C$_5$H$_2$S$_4$ (space group P2$_1$2$_1$2$_1$, #19) by r²SCAN+rVV10 → formation energy 0.19 eV/atom
CaCu$_2$Pd$_4$ (space group I4/mmm, #139) by r2SCAN → formation energy -0.30 eV/atom
GeNTe (space group C2/m, #12) by HSE06 → calculated band gap 0.76 eV
Ag$_4$MgSc$_5$ (space group P4/mmm, #123) by r2SCAN → interband ε2 (3 eV) 7.4, interband ε2 (5 eV) 5.8
TaTe$_3$V (space group C2/m, #12) by r²SCAN+rVV10 → nearest neighbours (V–Te) 2.66 Å, nearest neighbours (Ta–Te) 2.78 Å
KNa3Cl4 (space group Cmmm) by r²SCAN+SOC → r2SCAN gap with the coupling 5.79 eV
BaBi$_6$Y$_5$ (space group C2/m, #12) by r²SCAN+rVV10 → volume 33.1 Å³/atom
Li3YbSb2 (space group P-3m1) by r2SCAN → states at the Fermi level 0.73 per eV per atom
CuIn$_4$ (space group I4/mmm, #139) by r2SCAN → interband ε2 (3 eV) 5.3, interband ε2 (5 eV) 3.1
AgAs$_2$Cs$_5$ (space group R-3m, #166) by HSE06 → calculated band gap 1.51 eV
Ru$_5$Si$_2$TaZr$_2$ (space group P4/mbm, #127) by r2SCAN → field gradient Vzz (Zr) 3.83 ×10²¹ V/m², field gradient's asymmetry (Zr) 0.75, quadrupole coupling size (Zr) 16.3 MHz, highest NQR line (Zr) 4.49 MHz, field gradient Vzz (Ta) -1.40 ×10²¹ V/m², field gradient's asymmetry (Ta) 0.00
IrLa$_2$ (space group P4$_2$/mnm, #136) by r2SCAN → volume 33.8 Å³/atom
W2Ir3B5 (space group Imm2) by r2SCAN → bulk modulus 324 GPa
AuC$_2$InTi$_4$ (space group P-6m2, #187) by r2SCAN → nearest neighbours (Ti–C) 2.11 Å, nearest neighbours (Ti–Au) 2.86 Å, nearest neighbours (Ti–In) 3.02 Å
MnMoTiV (space group F-43m, #216) by r2SCAN → interband ε2 (0.5 eV) 60, interband ε2 (0.75 eV) 38, interband ε2 (1 eV) 38, interband ε2 (1.25 eV) 32, interband ε2 (1.5 eV) 25, interband ε2 (2 eV) 25
Co$_4$Ge$_{13}$Ho$_3$ (space group Pm-3n, #223) by r2SCAN → nearest neighbours (Co–Ge) 2.38 Å, nearest neighbours (Ge–Ge) 2.67 Å, nearest neighbours (Ho–Ge) 3.05 Å
AgBr$_6$CsPt (space group P312, #149) by r²SCAN+rVV10 → electron mass (in the ab plane) 4.8 m_e, electron mass (along c) 5.2 m_e
IrPt$_4$ (space group R-3m, #166) by r2SCAN → absorption of a small sphere in water (400 to 700 nm) 9.6 μm²/μm³, absorption of a small sphere in water (700 to 1350 nm) 1.6 μm²/μm³
NpPu$_3$Rb$_4$Te$_8$ (space group R-3m, #166) by r²SCAN+rVV10 → mean electron effective mass 17.00 m_e
Ag$_3$AlCa$_2$ (space group P6$_3$/mmc, #194) by r2SCAN → states at the Fermi level per eV per atom of its element (Ca 3d) 0.43, states at the Fermi level per eV per atom of its element (Ag 4d) 0.048, states at the Fermi level per eV per atom of its element (Al 3p) 0.70
Mn$_4$S$_2$Se$_3$ (space group C2/m, #12) by r2SCAN → states at the Fermi level per eV per atom of its element (Mn 3d) 0.24, states at the Fermi level per eV per atom of its element (Se 4p) 0.40, states at the Fermi level per eV per atom of its element (S 3p) 0.28
Na$_{10}$Sn$_{12}$Sr (space group I-43m, #217) by HSE06 → calculated band gap 1.02 eV
AgRu$_5$Sc$_6$ (space group Immm, #71) by r2SCAN → formation energy -0.56 eV/atom
AgAs$_2$Nd (space group P4/nmm, #129) by r2SCAN → mean Bader charge (Nd) 1.64 e, mean Bader charge (Ag) 0.02 e, mean Bader charge (As) -0.83 e
Ag$_2$Cl$_8$NaRh (space group P-1, #2) by r²SCAN+rVV10 → hole density of states mass 4.3 m_e, effective density of valence states at 300 K 2.2e+20 per cm³, distance to the next valence band of its spin 0.10 eV
As$_3$Ca$_4$La$_2$O$_2$ (space group I4/mmm, #139) by r2SCAN → unscreened plasma energy of free electrons 2.06 eV, least unscreened plasma energy over polarisations 0.13 eV, lowest plasmon 9.42 eV, interband onset 0.55 eV, sunlight absorbed by an opaque piece 74 %, daylight through a 10 nm film 64 %
La2PdGe (space group Amm2) by r2SCAN → resistivity times mean free path along worst axis 157 ×10⁻¹⁶ Ω m²
Ag$_2$Ga$_2$Y (space group I4/mmm, #139) by r2SCAN → states at the Fermi level 0.45 per eV per atom
CeNa$_3$Se$_6$U$_2$ (space group C2/m, #12) by r²SCAN+rVV10 → effective density of valence states at 300 K 5.3e+20 per cm³, distance to the next valence band of its spin 0.00 eV, distance to the valence top of the other spin 2.19 eV
Rh$_2$S$_6$Ta$_9$ (space group P-62m, #189) by r2SCAN → absorption of a small sphere in water (400 to 700 nm) 13 μm²/μm³, absorption of a small sphere in water (700 to 1350 nm) 4.2 μm²/μm³
Ag$_4$Sr$_2$Zn (space group P2$_1$/m, #11) by r2SCAN → mean Bader basin volume (Sr) 20.3 Å³, mean Bader basin volume (Ag) 26.9 Å³, mean Bader basin volume (Zn) 22.8 Å³
Fr$_2$I$_6$Mn (space group Fm-3m, #225) by r²SCAN+U+rVV10 → field gradient Vzz (Fr) 0.00 ×10²¹ V/m², field gradient Vzz (Mn) 0.00 ×10²¹ V/m², field gradient Vzz (I) 48.8 ×10²¹ V/m², field gradient's asymmetry (I) 0.00, quadrupole coupling size (I) 812 MHz, highest NQR line (I) 244 MHz